NaTe3 (P-3c1) | r²SCAN | volume: 33.1 Å3/atom
GdNiIr4 (Cmmm) | r²SCAN | volume: 16.4 Å3/atom
CaBe(OH)4 (I222) | HSE06 | volume: 8.2 Å3/atom
GdCo2S (P4mm) | r²SCAN | D_calc: 7.79 g/cm3 | E_hull (compound itself excluded from the hull): 565 meV/atom | E_coh: 4.68 eV atom⁻¹ | electronic density of states at the Fermi level N(E_F): 0.36 per eV per atom
SrSn2P2 (P-3m1) | r²SCAN | magnetization M: 0.00 μB per atom
Mn3W2Br12 (C2/m) | r2SCAN+U+rVV10 | volume: 29.3 Å3/atom
Ba4Fe3HfO12 (R3m) | r²SCAN | D_calc: 6.74 g/cm3 | E_hull (compound itself excluded from the hull): 20 meV/atom | E_coh: 5.72 eV atom⁻¹
Co2TeO6 (P4_2/mnm) | r2SCAN+U | magnetization M: 0.00 μB per atom